Computed values

Calculations on the exchange reaction C2H4O2 + [Ge(C2H3O2)(OH)4]⁻ ⇌ H2O + [Ge(C2H3O2)2(OH)3]⁻ in aq. solution (ligand, in any protonation state: acetate) with PBE0-D3(BJ)/SMD//B3LYP-D4 with no outer waters (remark: not checked against measurements, and ωB97M-V/SMD's mean absolute error on binding constants is 9.3 log units) yield a logarithmic equilibrium constant log K at 25 °C of -0.6.
With ωB97M-V/SMD//B3LYP-D4 with no outer waters, we obtain for the aqueous equilibrium [Pt(OH)4(H2O)2] + C2H5NO2 ⇌ [Pt(C2H4NO2)(OH)3(H2O)] + 2 H2O (ligand, in any protonation state: glycinate) (remark: not checked against measurements, and ωB97M-V/SMD's mean absolute error on binding constants is 9.3 log units) a logarithmic equilibrium constant log K at 25 °C of 16.8 and a standard-state reaction Gibbs free energy (25 °C) of -95.7 kJ/mol.
With PBE0-D3(BJ)/SMD//B3LYP-D4 with no outer waters, we obtain for the formation of [WO(C2H3O2)(OH)2(H2O)2] and H2O from [WO(OH)3(H2O)2] and C2H4O2 in aqueous solution (ligand, in any protonation state: acetate) (remark: not checked against measurements, and ωB97M-V/SMD's mean absolute error on binding constants is 9.3 log units) a logarithmic equilibrium constant log K at 25 °C of 3.5.
With PBE0-D3(BJ)/SMD//B3LYP-D4 with no outer waters, we obtain for the exchange reaction H3PO4 + [WO2(HPO4)(OH)(H2O)2]⁻ ⇌ H2O + [WO2(H2PO4)2(OH)(H2O)]⁻ in aq. solution (ligand, in any protonation state: phosphate) (remark: not checked against measurements, and ωB97M-V/SMD's mean absolute error on binding constants is 9.3 log units) a logarithmic equilibrium constant log K at 25 °C of 7.3.
With DLPNO-CCSD(T)/CBS//B3LYP-D4 plus ωB97M-V/SMD solvation with no outer waters, we obtain for the aqueous equilibrium [Ge(OH)4] + C6H5NO2 ⇌ [Ge(C6H4NO2)(OH)3(H2O)] (ligand, in any protonation state: picolinate) (remark: not checked against measurements, and ωB97M-V/SMD's mean absolute error on binding constants is 9.3 log units) a logarithmic equilibrium constant log K at 25 °C of -4.2.
With PBE0-D3(BJ)/SMD//B3LYP-D4 with no outer waters, we obtain for the aqueous equilibrium [Hf(OH)4(H2O)2] + C6H6O ⇌ [Hf(C6H5O)(OH)3(H2O)2] + H2O (ligand, in any protonation state: phenolate) (remark: not checked against measurements, and ωB97M-V/SMD's mean absolute error on binding constants is 9.3 log units) a logarithmic equilibrium constant log K at 25 °C of 1.5.
Calculations on the binding of neutral C4H6O4 to [Hf(OH)4(H2O)2] in water yielding [Hf(C4H4O4)(OH)2(H2O)2] and 2 H2O (ligand, in any protonation state: succinate) with PBE0-D3(BJ)/SMD//B3LYP-D4 with 12 explicit outer waters (remark: not checked against measurements, and ωB97M-V/SMD's mean absolute error on binding constants is 2.5 log units) yield a logarithmic equilibrium constant log K at 25 °C of 7.0.
With ωB97M-V/C-PCM//B3LYP-D4 with no outer waters, we obtain for the formation of [WO(C6H4O2)(C6H5O2)2] and H2O from [WO(C6H4O2)(C6H5O2)(OH)] and C6H6O2 in aqueous solution (ligand, in any protonation state: catecholate) (remark: not checked against measurements, and ωB97M-V/SMD's mean absolute error on binding constants is 9.3 log units) a logarithmic equilibrium constant log K at 25 °C of -2.4.
Calculations on the aqueous equilibrium [Zr(OH)4(H2O)2] + C6H6O ⇌ [Zr(C6H5O)(OH)3(H2O)2] + H2O (ligand, in any protonation state: phenolate) with ωB97M-V/C-PCM//B3LYP-D4 with no outer waters (remark: not checked against measurements, and ωB97M-V/SMD's mean absolute error on binding constants is 9.3 log units) yield a logarithmic equilibrium constant log K at 25 °C of 1.5.
Calculations on the exchange reaction C6H5NO2 + [Ge(OH)5]⁻ ⇌ H2O + [Ge(C6H4NO2)(OH)4]⁻ in aq. solution (ligand, in any protonation state: picolinate) with PBE0-D3(BJ)/SMD//B3LYP-D4 with no outer waters (remark: not checked against measurements, and ωB97M-V/SMD's mean absolute error on binding constants is 9.3 log units) yield a logarithmic equilibrium constant log K at 25 °C of 4.2.
Calculations on the formation of [Pt(C2H3O2)(OH)3(H2O)2] and H2O from [Pt(OH)4(H2O)2] and C2H4O2 in aqueous solution (ligand, in any protonation state: acetate) with ωB97M-V/SMD//B3LYP-D4 with 12 explicit outer waters (remark: not checked against measurements, and ωB97M-V/SMD's mean absolute error on binding constants is 2.5 log units) yield a logarithmic equilibrium constant log K at 25 °C of 5.2 and a standard-state reaction Gibbs free energy (25 °C) of -29.9 kJ/mol.
Calculations on the exchange reaction C2H2O4 + [Ta(C2O4)(OH)4]⁻ ⇌ H2O + [Ta(C2O4)2(OH)2(H2O)]⁻ in aq. solution (ligand, in any protonation state: oxalate) with ωB97M-V/SMD//B3LYP-D4 with no outer waters (remark: not checked against measurements, and ωB97M-V/SMD's mean absolute error on binding constants is 9.3 log units) yield a logarithmic equilibrium constant log K at 25 °C of 6.1 and a standard-state reaction Gibbs free energy (25 °C) of -35.0 kJ/mol.
With PBE0-D3(BJ)/SMD//B3LYP-D4 with 12 explicit outer waters, we obtain for the reaction of [TiO(OH)4]²⁻ with C2H5NO2 in water to give [TiO(C2H3NO2)(OH)2]²⁻ plus 2 H2O (ligand, in any protonation state: acetohydroxamate) (remark: not checked against measurements, and ωB97M-V/SMD's mean absolute error on binding constants is 2.5 log units) a logarithmic equilibrium constant log K at 25 °C of 7.4.
With ωB97M-V/SMD//B3LYP-D4 with no outer waters, we obtain for aqueous [Sb(OH)6]⁻ + C3H4O4 ⇌ [Sb(C3H2O4)(OH)4]⁻ + 2 H2O (ligand, in any protonation state: malonate) (remark: not checked against measurements, and ωB97M-V/SMD's mean absolute error on binding constants is 9.3 log units) a logarithmic equilibrium constant log K at 25 °C of 5.8 and a standard-state reaction Gibbs free energy (25 °C) of -33.3 kJ/mol.
Calculations on the formation of [Ta(C5H8NO4)(OH)4(H2O)] and H2O from [TaO(OH)3(H2O)2] and C5H9NO4 in aqueous solution (ligand, in any protonation state: L-glutamate) with PBE0-D3(BJ)/SMD//B3LYP-D4 with 12 explicit outer waters (remark: not checked against measurements, and ωB97M-V/SMD's mean absolute error on binding constants is 2.5 log units) yield a logarithmic equilibrium constant log K at 25 °C of 2.4.
With ωB97M-V/C-PCM//B3LYP-D4 with no outer waters, we obtain for the complex formation equilibrium C2H4O2 + [TiO(C2H4O2)(H2O)4]²⁺ ⇌ [TiO(C2H4O2)2(H2O)3]²⁺ + H2O in aqueous medium (ligand, in any protonation state: acetate) (remark: not checked against measurements, and ωB97M-V/SMD's mean absolute error on binding constants is 9.3 log units) a logarithmic equilibrium constant log K at 25 °C of -3.9.
Calculations on aqueous [MoOF(OH)3(H2O)]⁻ + HF ⇌ [MoOF2(OH)2]⁻ + 2 H2O with ωB97M-V/C-PCM//B3LYP-D4 with no outer waters (remark: not checked against measurements, and ωB97M-V/SMD's mean absolute error on binding constants is 9.3 log units) yield a logarithmic equilibrium constant log K at 25 °C of 10.0.
With ωB97M-V/SMD//B3LYP-D4 with 12 explicit outer waters plus a DLPNO-CCSD(T) correction found without them, we obtain for the formation of [As(H3SiO4)2(OH)] and H2O from [As(H3SiO4)(OH)2] and H4SiO4 in aqueous solution (ligand, in any protonation state: silicate) (remark: not checked against measurements, and ωB97M-V/SMD's mean absolute error on binding constants is 2.5 log units) a logarithmic equilibrium constant log K at 25 °C of -2.4.
With DLPNO-CCSD(T)/CBS//B3LYP-D4 plus ωB97M-V/SMD solvation with no outer waters, we obtain for the aqueous equilibrium [Ge(OH)4] + C9H7NO ⇌ [Ge(C9H6NO)(OH)3] + H2O (ligand, in any protonation state: 8-hydroxyquinolinate) (remark: not checked against measurements, and ωB97M-V/SMD's mean absolute error on binding constants is 9.3 log units) a logarithmic equilibrium constant log K at 25 °C of 0.1.
Calculations on the conversion of [MoO(OH)4]⁻ and HF into [MoOF(OH)3(H2O)]⁻ in water with r2SCAN-D4/SMD//B3LYP-D4 with no outer waters (remark: not checked against measurements, and ωB97M-V/SMD's mean absolute error on binding constants is 9.3 log units) yield a logarithmic equilibrium constant log K at 25 °C of 5.8.
With ωB97M-V/SMD//B3LYP-D4 with 12 explicit outer waters, we obtain for the aqueous equilibrium [MoO(OH)3(H2O)] + HSO4⁻ + H⁺ ⇌ [MoO(SO4)(OH)(H2O)3] (ligand, in any protonation state: sulfate) (remark: not checked against measurements, and ωB97M-V/SMD's mean absolute error on binding constants is 2.5 log units) a logarithmic equilibrium constant log K at 25 °C of 5.5 and a standard-state reaction Gibbs free energy (25 °C) of -31.1 kJ/mol.
With r2SCAN-D4/SMD//B3LYP-D4 with no outer waters, we obtain for the binding of neutral C4H6O6 to [Ru(OH)4(H2O)2] in water yielding [Ru(C4H3O6)(OH)(H2O)2] and 3 H2O (ligand, in any protonation state: L-tartrate) (remark: not checked against measurements, and ωB97M-V/SMD's mean absolute error on binding constants is 9.3 log units) a logarithmic equilibrium constant log K at 25 °C of 13.8.
With ωB97M-V/SMD//B3LYP-D4 with 12 explicit outer waters, we obtain for the aqueous equilibrium [Zr(OH)4(H2O)2] + C9H7NO ⇌ [Zr(C9H6NO)(OH)3(H2O)] + 2 H2O (ligand, in any protonation state: 8-hydroxyquinolinate) (remark: not checked against measurements, and ωB97M-V/SMD's mean absolute error on binding constants is 2.5 log units) a logarithmic equilibrium constant log K at 25 °C of 9.5 and a standard-state reaction Gibbs free energy (25 °C) of -54.3 kJ/mol.
Calculations on the aqueous equilibrium [Pt(OH)4(H2O)2] + NO3⁻ + H⁺ ⇌ [Pt(NO3)(OH)3(H2O)2] + H2O (ligand, in any protonation state: nitrate) with PBE0-D3(BJ)/SMD//B3LYP-D4 with no outer waters and a literature proton hydration energy (remark: not checked against measurements, and ωB97M-V/SMD's mean absolute error on binding constants is 9.3 log units) yield a logarithmic equilibrium constant log K at 25 °C of 5.3.
With PBE0-D3(BJ)/SMD//B3LYP-D4 with 12 explicit outer waters, we obtain for the binding of neutral C7H6O3 to [TaO(OH)3(H2O)2] in water yielding [Ta(C7H4O3)(OH)3(H2O)] and 2 H2O (ligand, in any protonation state: salicylate) (remark: not checked against measurements, and ωB97M-V/SMD's mean absolute error on binding constants is 2.5 log units) a logarithmic equilibrium constant log K at 25 °C of 7.9.
With PBE0-D3(BJ)/SMD//B3LYP-D4 with 12 explicit outer waters, we obtain for the exchange reaction HF + [TaOF2(OH)2(H2O)]⁻ ⇌ H2O + [TaOF3(OH)(H2O)]⁻ in aq. solution (remark: not checked against measurements, and ωB97M-V/SMD's mean absolute error on binding constants is 2.5 log units) a logarithmic equilibrium constant log K at 25 °C of 4.8.
With r2SCAN-D4/SMD//B3LYP-D4 with no outer waters, we obtain for the aqueous equilibrium [Hf(C2H5NO2)(OH)2(H2O)3]²⁺ + C2H5NO2 ⇌ [Hf(C2H4NO2)(C2H5NO2)(OH)(H2O)3]²⁺ + H2O (ligand, in any protonation state: glycinate) (remark: not checked against measurements, and ωB97M-V/SMD's mean absolute error on binding constants is 9.3 log units) a logarithmic equilibrium constant log K at 25 °C of 2.9.
With ωB97M-V/C-PCM//B3LYP-D4 with no outer waters, we obtain for [WO4]²⁻(aq) + C2H4O3(aq) ⇌ [WO2(C2H2O3)(OH)2]²⁻(aq) (ligand, in any protonation state: glycolate) (remark: not checked against measurements, and ωB97M-V/SMD's mean absolute error on binding constants is 9.3 log units) a logarithmic equilibrium constant log K at 25 °C of 8.5.
With PBE0-D3(BJ)/SMD//B3LYP-D4 with no outer waters, we obtain for the aqueous equilibrium [ReO3(OH)(H2O)] + C2H4O2 ⇌ [ReO3(C2H4O2)(OH)] + H2O (ligand, in any protonation state: acetate) (remark: not checked against measurements, and ωB97M-V/SMD's mean absolute error on binding constants is 9.3 log units) a logarithmic equilibrium constant log K at 25 °C of -1.8.
Calculations on aqueous [TaO(OH)4(H2O)]⁻ + C2H4O3 ⇌ [Ta(C2H2O3)(OH)4]⁻ + 2 H2O (ligand, in any protonation state: glycolate) with DLPNO-CCSD(T)/CBS//B3LYP-D4 plus ωB97M-V/SMD solvation with no outer waters (remark: not checked against measurements, and ωB97M-V/SMD's mean absolute error on binding constants is 9.3 log units) yield a logarithmic equilibrium constant log K at 25 °C of 9.0.
Calculations on the binding of neutral C6H15NO3 to [TaO(OH)3(H2O)2] in water yielding [Ta(C6H12NO3)(OH)2] and 4 H2O (ligand, in any protonation state: triethanolamine) with r2SCAN-D4/SMD//B3LYP-D4 with 12 explicit outer waters (remark: not checked against measurements, and ωB97M-V/SMD's mean absolute error on binding constants is 2.5 log units) yield a logarithmic equilibrium constant log K at 25 °C of 9.1.
Calculations on the aqueous equilibrium [NbO(C2O4)(OH)(H2O)2] + C2H2O4 ⇌ [NbO(C2HO4)(C2O4)(H2O)2] + H2O (ligand, in any protonation state: oxalate) with r2SCAN-D4/SMD//B3LYP-D4 with no outer waters (remark: not checked against measurements, and ωB97M-V/SMD's mean absolute error on binding constants is 9.3 log units) yield a logarithmic equilibrium constant log K at 25 °C of 0.5.